Calculations on Re at the Σ17 (530)[001] symmetrical tilt grain boundary in body-centred cubic Mo (substituting for Mo 0.5 Å from the boundary plane, one solute atom per 0.87 nm²) with r2SCAN (remark: this method missed its lab check) yield a segregation energy from a substitutional site in bulk Mo (negative if bound) of -0.31 eV.